Computed values

Q: What does r²SCAN+rVV10 give for triclinic C7H3ClN2O2 [P-1, #2] (+0.75% (001) biaxial strain)?
A: The calculated E_g^dir is 2.880 eV.

Task: estimate the N12 result for rhombohedral ordered Cd0.25Mg0.75S0.75Te0.25 [R3m, #160].
Answer: elastic stiffness c13 34.73 GPa, elastic stiffness c33 87.98 GPa, elastic stiffness c44 16.03 GPa, Poisson's ratio (Voigt–Reuss–Hill average) 0.344, speed of sound (longitudinal, polycrystalline) 4.733 km s⁻¹ and isotropic aggregate V_S 2.309 km s⁻¹

Task: estimate the OFR2 result for Ge5Si4C [Imm2].
Answer: electronic DOS in a window of about ±0.2 eV centered on the Fermi energy 0.085 states/eV per atom

Q: What does DFT (PBEsol) give for tetragonal O4Sr2W [I4/mmm, #139] (+2% (100) biaxial strain)?
A: The electronic DOS in a window of about ±0.2 eV centered on the Fermi energy is 0.318 states/eV per atom, the strain energy is 7.081 meV per atom and the mean in-plane stress (negative in compression) is 4.146 GPa.